crystal & case & functional & remark & result \\
\hline
W substituting for Si at the coincidence interface of C54 TiSi2(001) with bcc Ta(110) & one solute per 1.18 nm² of interface, 6:15 commensurate surface cells, twist angle 10.7°, in-plane strains of 1.6% and 0.2% in Ta, axes chosen so that a < b < c & DFT-r2SCAN & not checked against measurements; an idealized interface, with no sites tried inside the Ta & lowest segregation energy, referenced to a substitutional site in bulk TiSi2 (negative values favour segregation) -2.18 eV \\
P substituting for Ti at the coincidence interface of C54 TiSi2(001) with N-terminated TiN(111) & substituting on the most open Ti site, one solute atom per 1.38 nm², matched at 7:19 surface cells, rotated by 4.2°, TiN strained by -3.1% and -3.6%, with a the shortest axis and c the longest & DFT-r2SCAN & not checked against measurements; an idealized interface, with no sites tried inside the TiN; the solute relaxes over 1 Å off that site & segregation energy E_seg (zero: solute substituting in bulk TiSi2, negative: bound) -1.33 eV \\